Sc4Au6LiCu (space group I4mm) | SevenNet-0 (machine-learned potential) | K0: 105 GPa
Bi3O4Br (space group P4/mmm) | PBEsol+D3 | K0: 74 GPa
ordered AgGa0.5Al0.5Se2 (space group I-4) | PBEsol | K0: 61 GPa
Li4CdN2 (space group R-3m) | PBEsol | K0: 67 GPa
ordered BaZn1.5Cd0.5O3 (space group C2) | MACE-MPA-0 (machine-learned potential) | K0: 86 GPa
TaAlCo4 (space group F-43m) | PBEsol | K0: 249 GPa
V4CrMo3 (space group Fmmm) | PBEsol | K0: 238 GPa
ordered Mg0.5Hg0.25Zn0.25Se0.25Te0.75 (space group Cm) | PET-OMat-S (machine-learned potential) | K0: 37 GPa
ordered Rb0.5K0.5TlAu2Te2 (space group C2/m) | PBEsol | K0: 35 GPa
CaHfN2 (space group I-42d) | PBEsol | K0: 84 GPa
Ba2SrIn2 (space group P-3m1) | MACE-MPA-0 (machine-learned potential) | K0: 17 GPa
BeAg2PbTe3Se (space group P1) | PET-OMAD-S (machine-learned potential) | K0: 45 GPa